Calculated properties

| Formula | Symmetry | Case | Theory | Remark | Result |
|---|---|---|---|---|---|
| rhombohedral MnHfF6 | R-3, No. 148 | - | r2SCAN meta-GGA | - | largest spin moment on one atom 4.535 μB |
| orthorhombic CrTe2 | Pnnm, No. 58 | -1% biaxial strain in the (001) plane | HSE06 hybrid DFT | not the ground state | largest spin moment on one atom 3.021 μB |
| rhombohedral NaFeO3 | R-3, No. 148 | - | r2SCAN meta-GGA | - | largest spin moment on one atom 2.490 μB |
| monoclinic CuF3 | C2/m, No. 12 | - | r2SCAN+D3(BJ) | - | largest spin moment on one atom 1.124 μB; median energy of the optical transitions 3.580 eV |
| monoclinic V3SnO8 | P2, No. 3 | +2.25% biaxial strain in the (100) plane | HSE06 hybrid DFT | - | largest spin moment on one atom 1.056 μB |
| tetragonal Ba2UCrO6 | P4/mmm, No. 123 | P4/mmm order with 67% unlike pairs | HSE06 hybrid DFT | - | largest spin moment on one atom 2.825 μB |
| trigonal PbMn2Cl6 | P-31m, No. 162 | - | r2SCAN meta-GGA | - | largest spin moment on one atom 4.526 μB |
| monoclinic MnPtSeS3 | Cm, No. 8 | - | HSE06 hybrid DFT | - | largest spin moment on one atom 3.552 μB |